Calculations on CdZn4S5 [I-4] with HSE06+D3 yield a volume of 20 Å^3/atom.

With DFT-r2SCAN, we obtain for the (151) surface of MgZr2In3 [Cmmm] a surface energy per unit area of 1.2 J/m².

Calculations on cesium lead bromide [Pnma, no. 62] with the study of doping limits (r2SCAN, against HSE06's band edges) yield a p-type pinning level E_pin − E_VBM of 0.04 eV.

With r2SCAN+rVV10, we obtain for CHfNTi [R3m, no. 160] an E_form of -1.5 eV/atom.

Calculations on the (001) scheelite-type zirconium germanate surface with HSE06, as a correction to r2SCAN+rVV10 yield a HSE06 ionization potential of the most stable surface of 8.76 eV and an EA (HSE06) of 2.97 eV.

With DFT-r2SCAN, we obtain for Hf4N3 [R3m, no. 160] a crystal elongation from the Wulff construction of 1.11, a flatness of the equilibrium crystal habit of 1, a surface area fraction of the dominant form on the equilibrium crystal shape of 53 %, a Wulff-averaged surface energy of 2.004 J/m², a formation energy of a 5 nm nanoparticle of -1.428 eV/atom and a Wulff crystal sphericity of 0.92.

With DFT-r2SCAN, we obtain for BaCa2O3 [P-3m1, no. 164] a bulk modulus B of 98 GPa.

With r2SCAN+rVV10, we obtain for Ba2LiNa6 [P-3m1, no. 164] a volume of 42 Å^3/atom.